Simulation summary

[r2SCAN] WC-type NbN (P-6m2), dilute P solute (remark: it replaces N; with a chemical potential of -2.17 eV for the replaced atom): ΔH_sol (elemental solute reference) = 0.80 eV
[HSE06] Sr2SeS (P4/mmm), (001) surface, ending in SrS over SrSe, from the bulk band edges: E_vac − E_CBM = 1.63 eV
[r2SCAN with HSE06 band edges] NdMoO₄Br (P1̄, no. 2), N_O center, Wyckoff site 2i, x = 0.19, y = 0.43, z = 0.7 (remark: further charges may be stable; 4f levels left out): (0/−1) defect level above the top of the valence band = 1.12 eV, (0/−1) defect level below the bottom of the conduction band = 1.94 eV
[r2SCAN] CaBi₆V₄O₂₀ (P1̄, no. 2), small hole polaron: polaron stabilization energy = 0.31 eV, height of the level above the top of the valence band = 1.11 eV, structural distortion energy ΔE_dist = 0.80 eV
[r2SCAN+rVV10 with HSE06 band edges] rhombohedral BiI₃, Te_I center, Δμ from equilibrium with the host's decomposition products: defect formation energy ΔH_D,q (q = +3, E_F = E_V) = -0.74 eV, defect formation energy ΔH_D,q (q = +2, E_F = E_V) = 0.28 eV, defect formation energy ΔH_D,q (q = +1, E_F = E_V) = 0.48 eV, defect formation energy ΔH_D,q (q = 0, E_F = E_V) = 1.22 eV, defect formation energy ΔH_D,q (q = -1, E_F = E_V) = 2.31 eV
[r2SCAN+rVV10 with HSE06 band edges] 3R-MoSeS (R3m), interstitial S, in the growth that favours it most: energy of defect formation with the Fermi level at the gap centre = 3.53 eV
[r2SCAN+rVV10] (001)-oriented V₂O₅ surface (Pnma, no. 62), top layer half a layer of O, then O, O, V, 2 O, V, V, 2 O, V, O, O, 2 O and O: cleavage energy per unit area = 26.6 meV/Å^2, azimuthally averaged tensile surface stress = 0.2 N/m
[r2SCAN with HSE06 band edges] Ba₃ZnNb₂O₉ (P3̄m1, no. 164), F_O center, Wyckoff site 6i, x = 0.17, y = 0.83, z = 0.68 (remark: further charges may be stable): no. of unpaired e⁻ (charge +1) = 0.00, no. of unpaired e⁻ (charge 0) = 1
[r2SCAN with HSE06 band edges] AgZnPO₄ (P2₁, no. 4), V_Zn center, 2a site at (0.48, 0.69, 0.17) (remark: further charges may be stable): no. of unpaired e⁻ (charge -1) = 1, no. of unpaired e⁻ (charge -2) = 0.00
[r2SCAN] SrCo₂Ge₂ (I4/mmm, no. 139), V_Co× center, Co-rich limit: formation energy without structural relaxation = 1.09 eV, change in total magnetization = 1.2 μB
[r2SCAN] ZnBe₃Se₄ (P4̄3m, no. 215), small hole polaron (remark: no self-trapped carrier was found): polaron stabilization energy = 0.00 eV
[r2SCAN with HSE06 band edges] Zn₄P₆ON₁₂ (I4̄3m, no. 217), Nᵢ center, Δμ from equilibrium with the host's decomposition products: energy of defect formation with the Fermi level at the gap centre = 3.83 eV
[r2SCAN+rVV10] (001)-oriented BaMnSb₂ surface (I4/mmm, no. 139), top layer half a layer of Sb, then Ba: μ_loc (topmost Mn atoms) = 4.14 μB
[HSE06] (111̄)-oriented CdSnSbP surface (Cc, no. 9), top layer half a layer of Sb, then Sn, Sb and Sn, from the bulk band edges: valence band maximum below the vacuum level = 4.53 eV
[HSE06] (110)-oriented orthorhombic CdP₂ surface, top layer Cd, then CdP₂, from the bulk band edges: valence band maximum below the vacuum level = 5.15 eV
[r2SCAN with HSE06 band edges] ilmenite ZnSnO₃, Hᵢ center: (+1/0) defect level above the top of the valence band = 3.34 eV, (+1/0) defect level below the bottom of the conduction band = 0.02 eV
[r2SCAN with HSE06 band edges] rhombohedral YOF (R-3m), interstitial H, in the growth that favours it most: defect formation energy ΔH_D,q (q = +1, E_F = E_V) = -1.81 eV, defect formation energy ΔH_D,q (q = -1, E_F = E_V) = 5.96 eV
[r2SCAN with HSE06 band edges] MgAl₂SiN₄ (I4̄2m, no. 121), Ni_Mg center, at the allowed chemical potentials that minimize its formation energy: energy of defect formation with the Fermi level at the gap centre = 1.20 eV
[r2SCAN] (001)-oriented Sr₂MgReO₆ surface (I4/m, no. 87), top layer half a layer of Sr₂O₂, then MgReO₄: E_vac − E_F = 1.66 eV
[r2SCAN+rVV10 with HSE06 band edges] BiSiTe₃ (P3̄1m, no. 162), N_Te center: (0/−1) defect level above the top of the valence band = 0.02 eV, (0/−1) defect level below the bottom of the conduction band = 1.16 eV
[HSE06] Ca2Rh3O8 (C2/m), (100) surface, ending in Ca over 4 O, from the bulk band edges: valence band maximum below the vacuum level = 5.33 eV
[r2SCAN+rVV10] ordered In₀.₅Al₀.₅S (C2/m, no. 12): NN Al–S separation = 2.25 Å, NN In–S separation = 2.88 Å
[r2SCAN+rVV10] (001)-oriented InGaAlSb₃ surface (Imm2, no. 44), top layer Sb, then Ga, Sb and Al: E_vac − E_F = 5.25 eV
[r2SCAN] (010)-oriented Zr₆GaC₄ surface (Cmcm, no. 63), top layer 2 Zr, then Ga: azimuthally averaged tensile surface stress = -0.1 N/m